Within transition-state theory on rev-vdW-DF2//r2SCAN+rVV10, C6H6 adsorbed on methylated a-SiO2 representing SiOCH, with surface densities of 2.8 nm⁻² for Si-CH3 and 1.4 nm⁻² for OH (1.45 nm² cell, gas at 10 Pa) (remark: not checked against measurements; one patch of a glass that a learned potential made; the slab may have a lower form) is found to have a lg θeq for molecular adsorption at 250 °C, with no reactions considered of -6.6.